crystal & case & method & remark & result \\
\hline
HfO2(-111) (monoclinic, fluorinated, 18.3 F/nm²) & one impact of a neutral 5 eV O atom, perpendicular incidence, path 1.14 Å from F lying 1.0 Å above the top and 1.30 Å from Hf lying 0.5 Å below the top, slab temperature 0 K, at the time of largest force on the projectile & r2SCAN molecular dynamics & one trajectory, not a mean & total force on the impinging particle 10.8 eV/Å; projectile distance to the closest oxygen atom 1.28 Å; vertical distance of the projectile below the host's top atom (negative above it) -0.15 Å \\
free monolayer of h-BN & one impact of a neutral 50 eV Ar atom, incident at 75° from the normal, on a line that passes 1.94 Å from N at the top and 1.56 Å from B at the top, slab at 0 K, at the moment of the greatest force on the projectile & r2SCAN molecular dynamics & one trajectory, not a mean & total force on the impinging particle 7.9 eV/Å; projectile distance to the closest boron atom 2.18 Å; vertical distance of the projectile below the host's top atom (negative above it) -1.91 Å; E_kin,proj 45.53 eV \\
single-layer WSe2 nanosheet & one impact of a neutral 35 eV Ar atom, θ_i = 0°, aim point 0.1 Å off the centre of the largest gap between the top atoms, impact parameters 1.81 Å and 1.94 Å to two Se atoms at the top, T = 0 K, at the instant of maximum force on the projectile & r2SCAN molecular dynamics & one trajectory, not a mean & total force on the impinging particle 15.5 eV/Å; projectile distance to the closest selenium atom 1.99 Å; vertical distance of the projectile below the host's top atom (negative above it) -0.70 Å; E_kin,proj 21.61 eV \\